DFT results

| formula | case | functional | remark | electron affinity [eV] |
|---|---|---|---|---|
| Sn$_2$GeSe$_6$ | free-standing 2D crystal | DFT-r2SCAN | - | 5.48 |
| ZrSe$_3$ | free-standing 2D crystal, +2.4% biaxial strain in its plane | DFT (LDA) | - | 5.15 |
| AlSe | free-standing 2D crystal | rev-vdW-DF2 | - | 4.04 |
| AgAs$_2$BiSe$_6$ | free-standing 2D crystal | AM05 | doubtful | 5.04 |
| HfO$_2$ | free-standing 2D crystal | DFT-PBEsol | - | 2.96 |
| PbI$_2$ | free-standing 2D crystal, -0.5% biaxial strain in its plane | DFT-r2SCAN | - | 3.72 |
| CoCrS2Br2 | sheet | DFT-PBEsol | - | 5.49 |
| Cd$_4$Se$_3$Te | free-standing 2D crystal | HSEsol | doubtful | 4.63 |
| Sb$_2$S$_3$ | free-standing 2D crystal, -0.8% uniaxial strain along a shortest lattice vector | HSE06@PBE | - | 3.79 |
| WMoS3Te | sheet, +0.8% biaxial strain in its plane | WC | doubtful | 4.66 |
| Sn$_2$SeTe | free-standing 2D crystal | sX-LDA | - | 3.58 |
| As$_2$Se$_3$ | free-standing 2D crystal | rev-vdW-DF2 | - | 4.62 |
| ScGeBiTe$_4$ | free-standing 2D crystal | HSEsol | doubtful | 4.98 |
| TiSn$_2$Se$_6$ | free-standing 2D crystal, +2% biaxial strain in its plane | DFT-PBEsol | - | 5.73 |
| CuCl$_2$ | free-standing 2D crystal, -1.2% uniaxial strain in its plane, at right angles to a shortest lattice vector | DFT-r2SCAN | - | 6.30 |
| WMoO$_6$ | free-standing 2D crystal, -1% biaxial strain in its plane | DFT-r2SCAN | doubtful | 7.69 |
| As$_4$S$_3$Te$_3$ | free-standing 2D crystal, +3% biaxial strain in its plane | DFT-r2SCAN | doubtful | 5.36 |
| SnSe | free-standing 2D crystal, +3% biaxial strain in its plane | WC | - | 3.67 |
| InSiTe3 | sheet, +1.5% biaxial strain in its plane | DFT-r2SCAN | - | 4.50 |
| Hf$_3$TiS$_8$ | free-standing 2D crystal, -1.5% biaxial strain in its plane | DFT-PBEsol | - | 5.59 |
| B$_2$NP | free-standing 2D crystal, on the lattice of B2NAs | DFT (LDA) | - | 4.00 |
| Ge$_2$SeTe | free-standing 2D crystal | HSE12 | - | 3.48 |
| Al$_2$SeS | free-standing 2D crystal | HSE06@PBE | doubtful | 3.65 |
| ZrS$_2$ | free-standing 2D crystal, on the lattice of SnS2 | DFT (LDA) | - | 5.53 |
| In$_3$GaTe$_4$ | free-standing 2D crystal, -1.5% uniaxial strain along a shortest lattice vector | DFT-r2SCAN | doubtful | 3.90 |
| WMoS$_3$Se | free-standing 2D crystal, -1% uniaxial strain in its plane, at right angles to a shortest lattice vector | DFT-HSE06 | doubtful | 4.07 |
| WMoS$_4$ | free-standing 2D crystal | rSCAN | - | 4.34 |
| InI$_3$ | free-standing 2D crystal | WC | - | 4.49 |
| HfZrTi$_2$Se$_8$ | free-standing 2D crystal, +0.5% uniaxial strain in its plane, at right angles to a shortest lattice vector | DFT-HSE06 | - | 5.17 |
| GeSb$_2$Te$_4$ | free-standing 2D crystal, +2% uniaxial strain along a shortest lattice vector | DFT-r2SCAN | doubtful | 4.79 |
| Hf$_4$ZrSe$_{10}$ | free-standing 2D crystal | HISS+SOC | - | 4.83 |
| Sb$_4$S$_3$Se$_3$ | free-standing 2D crystal | DFT-PBEsol | doubtful | 4.52 |